At the PBEsol level, hexagonal In3CuPt2La3 [P-62m, No. 189] shows a compression modulus of 89 GPa.
At the PET-OMat-S (machine-learned potential) level, hexagonal ordered SrZnGe0.5Sn0.5 [P-6m2, No. 187] shows a C44 of 28.09 GPa, a Poisson's ratio ν_H in the Hill approximation of 0.206, a v_L (polycrystal) of 3.865 km/s, an aggregate shear-wave velocity V_S of 2.353 km/s and an elastic Debye temperature θ_D of 258.0 K.
At the vdW-DF level, rhombohedral VZrHfTe6 [R3, No. 146] shows a D(E) averaged from about 0.2 eV below to about 0.2 eV above E_F of 0.500 states/eV per atom, an electron spin polarization in an energy window around E_F of 64.56 % and a maximum site-projected spin moment of 1.742 Bohr magnetons.
At the LDA level, rhombohedral AgAuO2 [R-3m, No. 166] (using the ScAgO2 cell parameters) shows a D(E) averaged from about 0.2 eV below to about 0.2 eV above E_F of 0.800 states/eV per atom and a Fermi-surface average of v_F of 2.338 10⁵ m/s.
According to SOGGA, hexagonal Al3NiCuIrSc3 [P-62m, No. 189] has a D(E) averaged from about 0.4 eV below to about 0.4 eV above E_F of 0.825 states/eV per atom.
According to mBJ, orthorhombic Sc3LaO6 [Imm2, No. 44] (-0.5% (010) biaxial strain) has an orientationally averaged effective hole mass (harmonic average) of 1.367 mₑ.
According to GAM, orthorhombic dimolybdenum carbide [Pnma, No. 62] has a D(E) averaged from about 0.4 eV below to about 0.4 eV above E_F of 0.540 states/eV per atom.
At the optB86b-vdW level, cubic Ni4HfMg [F-43m, No. 216] (-3.6% (001) biaxial strain) shows a D(E) averaged from about 0.2 eV below to about 0.2 eV above E_F of 0.649 states/eV per atom, an E(ε) − E(0) of 27.23 meV per atom and an average in-plane stress (tensile positive) of -9.749 GPa.
According to r2SCAN, rhombohedral Zn3AuZr2 [R-3m, No. 166] has a reflectivity R(λ = 589 nm) of 53.46 %, a real part of the complex refractive index at 589 nm of 2.570, an extinction coefficient k at 589 nm of 3.057, a real part of the complex refractive index at 193 nm of 1.282 and an extinction coefficient k at 193 nm of 2.826.
At the B1WC level, monoclinic ZnSn2O2Cl2 [C2/m, No. 12] shows a computed energy gap of 3.04 eV.
At the r2SCAN0 level, MgGeS3 [C2/c] shows a computed energy gap of 3.44 eV.
At the r2SCAN level, CoP2O6 [P-31m] (remark: not the ground state) shows a Hill shear modulus of 116.9 GPa, an isotropic Young's modulus in the Voigt–Reuss–Hill (VRH) scheme of 295.2 GPa, a C11 of 525.6 GPa, a C12 of 187.1 GPa, a C13 of 79.87 GPa and a C33 of 266.7 GPa.
According to SevenNet-0 (machine-learned potential), Mn3Pt [P-4m2] (-1.6% uniaxial strain along [100]) (remark: doubtful) has an E(ε) − E(0) of 0.621 meV per atom and a uniaxial stress (+ tensile, − compressive) of -1.299 GPa.
According to r2SCAN, monoclinic ordered Al2.5Ga0.5P0.5Sb1.5Bi [Cm, No. 8] has a D_calc of 4.938 g/cm^3, an average distance from each atom to its closest neighbor of 2.589 Å, an a of 14.30 Å, a unit cell dimension b of 4.320 Å, a c-axis lattice parameter of 12.25 Å and a β (conventional cell) of 115.1 °.
At the PBEsol+D3(BJ) level, cubic copper germanide [Pm-3m, No. 221] (sheared by +0.75% between the [001] and [110] axes) shows a D(E) averaged from about 0.2 eV below to about 0.2 eV above E_F of 0.294 states/eV per atom, a Fermi-surface average of v_F of 10.11 10⁵ m/s, an E(ε) − E(0) of 0.187 meV per atom and a tangential stress of 0.656 GPa.
At the MS2 level, RhCuAl4 [C2/m] (remark: doubtful: it includes the strain energy of another functional's geometry) shows an E_form of -0.41 eV/atom.
According to PET-OMat-S (machine-learned potential), Ti2WAl3 [Cmmm] has a lowest optical-branch frequency at the BZ center (negative for an imaginary mode) of 167.4 cm-1.
At the HSE06 level, tetragonal InBa2O3Br [P4/nmm, No. 129] (remark: doubtful: it includes the strain energy of another functional's geometry) shows an E_form of -2.35 eV/atom.
According to r2SCAN, rhombohedral AgKC2N2 [R-3m, No. 166] has an orientationally averaged effective hole mass (harmonic average) of 2.711 mₑ.
According to r2SCAN, cubic Ni7Sb [Fm-3m, No. 225] has a volume per atom of 11.6 A^3/atom.
At the AM05 level, orthorhombic NbSn2AlO6 [Amm2, No. 38] shows an electron effective mass m* of 0.84 mₑ.
According to r2SCAN, hexagonal Cd3Ru2Y [P6/mmm, No. 191] (under an applied pressure of 5 GPa) has a volume per atom of 19.1 A^3/atom.
According to PBEsol, Sr2Ni2SnSi3 [Cm] (+1.5% uniaxial strain along [100]) has a D(E) averaged from about 0.4 eV below to about 0.4 eV above E_F of 0.457 states/eV per atom, an E(ε) − E(0) of 1.244 meV per atom and a uniaxial stress (+ tensile, − compressive) of 1.301 GPa.
At the HSE06 level, MoCu [Pmma] shows a D(E) averaged from about 0.2 eV below to about 0.2 eV above E_F of 0.451 states/eV per atom and a Fermi-surface average of v_F of 6.193 10⁵ m/s.